Simulation summary

Ni6PbO8 in I4/m was studied in r2SCAN, where its calculated band gap on the k-point mesh, which may exceed the true gap (0 if below 0.1 eV) equals 0.75 eV.
Cd2Hg2STe3 in Pm was studied in PBEsol (remark: without LO-TO splitting), where its highest phonon wavenumber at q = 0 (without LO–TO splitting) equals 251 cm-1.
Within TPSS, Li2TaNbO6 in R3 (remark: doubtful: it includes the strain energy of another functional's geometry) is found to have a formation energy from the elements of -2.66 eV atom⁻¹.
HgGeO3 in R32 (at 6 GPa) was studied in LDA, where its calculated band-gap energy equals 0.00 eV.